compound & symmetry & case & method & remark & result \\
\hline
Ni$_{3}$P$_{2}$ & P$\bar{4}$m2, tetragonal & +1% uniaxial strain along [100] & HSE06 & - & calculated band gap 0.00 eV \\
CuAlF$_{6}$ & P$\bar{3}$, trigonal & - & HSE06 & doubtful & largest spin moment on one atom 1.234 μB \\
Ag$_{4}$Zn$_{2}$SnSiO$_{8}$ & P1, triclinic & - & HSE06 & - & longest distance from Sn to its first shell of neighbours 1.956 Å \\
Ag$_{2}$HgSnS$_{2}$Se$_{2}$ & Amm2, orthorhombic & - & HSE06 & - & calculated band gap 0.66 eV \\
CoCuAl2 & I4/mmm & - & r2SCAN & - & density 6.090 g/cm³; mean distance to the nearest neighbour 2.464 Å; lattice constant a 4.036 Å; mean distance from the Cu site to its 8 nearest neighbours 2.502 Å \\
ordered AlP$_{0.625}$As$_{0.375}$ & Amm2, orthorhombic & Amm2 order with 54% unlike pairs & SOGGA11 & - & volume 21.2 Å³/atom \\
ordered WSe$_{1.25}$Te$_{0.75}$ & Cm, monoclinic & +1.2% uniaxial strain along [010] & HSE06@PBE & - & calculated smallest direct gap 1.487 eV \\
PtCuGaAl & F$\bar{4}$3m, cubic & - & HSE06 & - & energy of formation -0.59 eV/atom \\
Na2Al2As3 & P21/c & -1.2% biaxial strain in the (010) plane & PET-MAD-S 1.6 (machine-learned potential) & - & energy relative to the unstrained cell 1.621 meV/atom; mean in-plane stress, positive in tension -0.966 GPa \\
BaPbSn$_{2}$O$_{6}$ & Pmm2, orthorhombic & -4.5% biaxial strain in the (010) plane, other dimensions held & r2SCAN & - & calculated smallest direct gap 3.719 eV \\
Ni4Au2CuAgPb8 & C2/m & at 3 GPa & r2SCAN & - & volume 20.5 Å³/atom \\
Sc$_{2}$AgZn & Pmma, orthorhombic & - & MACE-MPA-0 (machine-learned potential) & - & shear modulus (Hill average) 35.21 GPa; Young's modulus (Hill average) 90.08 GPa; Poisson's ratio (Hill average) 0.279; longitudinal speed of sound in a polycrystal 4.541 km/s; transverse speed of sound in a polycrystal 2.514 km/s; elastic Debye temperature 309.2 K \\